Within r2SCAN+rVV10, PrRhTl₄Pb in P4/mmm, #123 (remark: 4f moments left out) is found to have a net magnetization of 0.00 μB per atom.

CsCdSb in P6₃/mmc, #194 was studied in r2SCAN+rVV10, where its formation energy equals -0.52 eV/atom.

Within r2SCAN+rVV10, HgNbS₂ in P-6m2, #187 is found to have a density of 7.01 g cm⁻³, an energy relative to the most stable decomposition products of 30 meV atom⁻¹, a cohesive energy Ec of 4.33 eV/atom and an electronic density of states at the Fermi level N(EF) of 0.50 per eV per atom.

Within optB86b-vdW, TaSeS in P3m1 is found to have a formation energy of -0.95 eV/atom.

Within r²SCAN, SrCa3Pd in Aem2 is found to have a total solar absorptance of a smooth, flat surface of 32 %, a plasmonic figure of merit −ε′/ε″ at 633 nm of 1.59, a spectral reflectance at 633 nm of 73 %, a T_vis (daylight, 10 nm thick film) of 60 %, a 633 nm reflectivity contrast between light polarizations of 3 points and a mean interband contribution to Im ε between 800 and 2500 nm of 36.8.

YP₁₂I₃ in P-1, #2 was studied in r2SCAN+rVV10, averaged at 300 K, where its mean hole effective mass mh* equals 0.32 mₑ.

Cs4Ge2BrCl7 in Cm was studied in HSE06, where its computed lowest direct bandgap equals 2.48 eV.

LiRuGa₂ in Fm-3m, #225 (element: Ru) was studied in PBEsol, harmonic, where its lowest Γ-point optical phonon frequency (PBEsol, negative if imaginary) equals 173 cm^-1, its PBEsol maximum zone-center phonon frequency without the nonanalytic term equals 405 cm^-1, its min ωph(q) over cell-doubling q (PBEsol, < 0 if imaginary) equals 44 cm^-1, its largest imaginary phonon frequency from PBEsol (shown as negative, 0 if none) equals 0 cm^-1, its maximum phonon frequency (PBEsol) equals 421 cm^-1 and its centroid of the PBEsol phonon density of states equals 206 cm^-1.

LiCu₂(BF₄)F₄ in P2₁/c, #14 was studied in r2SCAN+rVV10, where its formation energy equals -2.47 eV/atom.

Nb₃GeH in P4₂/mmc, #131 was studied in phonons alone in r2SCAN, at 300 K, where its electron mean free path λ at 300 K (r2SCAN) equals 3.9 nm.

Cs3Ag3As2 in R-3m was studied in r2SCAN+rVV10, where its net magnetization equals 0.00 μB per atom.

Within r²SCAN, wurtzite LiF in P6₃mc, #186 is found to have a density of 2.19 g cm⁻³, an energy relative to the most stable decomposition products of 32 meV atom⁻¹ and a cohesive energy Ec of 4.37 eV/atom. As measured, LiF (Fm-3m) has a density of 2.64 g/cm³ (single crystal, 295.4 K) and a cohesive energy of 199 kcal/mol.

Na₂SiO₃ in Cc, #9 was studied in r²SCAN, where its ε_inf equals 2.40.

YAgS2 in R-3m was studied in r²SCAN, where its atomic volume equals 21.4 Å³/atom.

Ca₂HfP₂Br₂ in R-3m, #166 was studied in HSE06, where its computed lowest direct bandgap equals 1.62 eV.

Within r²SCAN, Zr₂AuH₂ in I4/mmm, #139 is found to have a total solar absorptance of a smooth, flat surface of 47 %, a plasmonic figure of merit −ε′/ε″ at 633 nm of 0.00, a spectral reflectance at 633 nm of 46 %, a T_vis (daylight, 10 nm thick film) of 39 %, a 633 nm reflectivity contrast between light polarizations of 3 points and a second-highest principal plasma energy divided by the highest of 1.